Simulation summary

With PBEsol, we obtain for MgTl2Se4 (P-42m) a polycrystalline shear modulus in the Voigt-Reuss-Hill approximation of 14.00 GPa, a Young's modulus (Voigt–Reuss–Hill average) of 36.15 GPa, an elastic modulus C11 of 42.71 GPa, an elastic modulus C12 of 27.12 GPa and an elastic modulus C13 of 22.50 GPa.
Calculations on Ba5Bi2OSe (P4/mmm) with PBEsol yield a polycrystalline shear modulus in the Voigt-Reuss-Hill approximation of 20.39 GPa, a Young's modulus (Voigt–Reuss–Hill average) of 51.46 GPa, an elastic modulus C11 of 69.22 GPa, an elastic modulus C12 of 20.08 GPa and an elastic modulus C13 of 19.71 GPa.
Calculations on Sc5PtAg4 (P4/mmm) with r2SCAN yield a polycrystalline shear modulus in the Voigt-Reuss-Hill approximation of 39.21 GPa, a Young's modulus (Voigt–Reuss–Hill average) of 103.8 GPa, an elastic modulus C11 of 140.9 GPa, an elastic modulus C12 of 77.38 GPa, an elastic modulus C13 of 77.98 GPa and an elastic modulus C33 of 132.5 GPa.
Calculations on Pt10SnPb (Pmmm) with PET-MAD-S 1.6 (machine-learned potential) yield a polycrystalline shear modulus in the Voigt-Reuss-Hill approximation of 42.54 GPa, a Young's modulus (Voigt–Reuss–Hill average) of 118.7 GPa, a Hill-averaged Poisson ratio of 0.396, a longitudinal sound velocity vl (polycrystalline) of 3.568 km/s, a vt (polycrystal) of 1.484 km/s and a Debye temperature (elastic) of 197.1 K.